First-principles data

BaRu3Sn6 (No. 63), geometry optimized at the r²SCAN level, axis convention c < a < b; GGA-PBEsol; specific Sharvin conductance, (111) plane 0.298 ×10¹⁵ S/m²
Ca3Rh8B6 (No. 69), crystal structure from r²SCAN, cell edges a, b, c in order of increasing length; r²SCAN; specific Sharvin conductance, (001) plane 0.345 ×10¹⁵ S/m²; specific Sharvin conductance, (100) plane 0.361 ×10¹⁵ S/m²; specific Sharvin conductance, (010) plane 0.301 ×10¹⁵ S/m²; specific Sharvin conductance, (110) plane 0.348 ×10¹⁵ S/m²; specific Sharvin conductance, (101) plane 0.369 ×10¹⁵ S/m²; specific Sharvin conductance, (011) plane 0.338 ×10¹⁵ S/m²
Li7Sn2 (No. 65), geometry optimized at the r²SCAN level, axis convention c < a < b; r²SCAN; specific Sharvin conductance, (111) plane 0.195 ×10¹⁵ S/m²
CoSn-type NiIn, r2SCAN-relaxed structure; GGA-PBEsol; specific Sharvin conductance, (0001) plane 0.922 ×10¹⁵ S/m²; specific Sharvin conductance, (10-10) plane 0.340 ×10¹⁵ S/m²; specific Sharvin conductance, (11-20) plane 0.344 ×10¹⁵ S/m²; specific Sharvin conductance, (10-11) plane 0.717 ×10¹⁵ S/m²